With hybrid DFT (HSE06), we obtain for rhombohedral Nb₅Bi₂Na₇O₂₁ [R3, No. 146] a calculated band gap of 3.4 eV.

Calculations on orthorhombic MgCu₂SiSe₃S [Pmn2₁, No. 31] with hybrid DFT (HSE06) yield a calculated smallest direct gap of 2.46 eV.

Calculations on trigonal Au₃PdMo₄C₂ [P-3m1, No. 164] with DFT (r2SCAN) yield a magnetization M of 0.0 μB/atom.

With DFT (r2SCAN), we obtain for monoclinic Sc₅O₇ [C2/m, No. 12] a ΔHf of -3.7 eV atom⁻¹.

With DFT (r2SCAN), we obtain for the neutral Vac_O defect in cubic Na₃B₃Te₂O₁₂ [Ia-3d, No. 230] a change in net magnetic moment per vacancy of 0.00 Bohr magnetons.

With hybrid DFT (HSE06), we obtain for tetragonal MoLa₂O₆ [I-42m, No. 121] a static εr of 14.

Calculations on triclinic Ta₆Sr₅O₂₀ [P-1, No. 2] with DFT (r2SCAN) yield a magnetization M of 0.0 μB/atom.

Calculations on Y2NiZn [Amm2] with MS2 yield a magnetization M of 0.0 μB/atom.